{"formula": "trigonal AgAlS2", "sg": "P3m1", "xc": "DFT (PBEsol)", "lowest optical phonon at the zone centre (negative if imaginary) [cm⁻¹]": 48.12}
{"formula": "monoclinic Cu2GeS3", "case": "+1.5% biaxial strain in the (001) plane", "xc": "PET-OMat-S (machine-learned potential)", "lowest optical phonon at the zone centre (negative if imaginary) [cm⁻¹]": 59.47}
{"formula": "Ba3CdN2O", "sg": "P4/mmm", "case": "on the lattice of Ba3CoN2O", "xc": "hybrid DFT (HSE06)", "lowest optical phonon at the zone centre (negative if imaginary) [cm⁻¹]": 57.27}
{"formula": "InGa2Al2P5", "sg": "Cm", "xc": "DFT (PBEsol)", "lowest optical phonon at the zone centre (negative if imaginary) [cm⁻¹]": 67.44, "mean electronic relative permittivity": 9.763, "long-wavelength refractive index (mean over directions)": 3.125}
{"formula": "tetragonal SrHg2Mg2", "sg": "I4/mmm", "xc": "DFT (PBEsol)", "lowest optical phonon at the zone centre (negative if imaginary) [cm⁻¹]": 49.48}
{"formula": "CaRu2GeAs", "sg": "I4mm", "case": "-0.5% biaxial strain in the (100) plane", "xc": "DFT (PBEsol)", "lowest optical phonon at the zone centre (negative if imaginary) [cm⁻¹]": 140.9}
{"formula": "AgTaCl6", "sg": "R-3", "case": "+1.5% biaxial strain in the (0001) plane", "xc": "PET-OMAD-S+D3(BJ) (machine-learned potential)", "lowest optical phonon at the zone centre (negative if imaginary) [cm⁻¹]": 51.55}
{"formula": "BeCu2SnTe4", "sg": "I-42m", "xc": "PET-OMAD-S (machine-learned potential)", "lowest optical phonon at the zone centre (negative if imaginary) [cm⁻¹]": 54.97}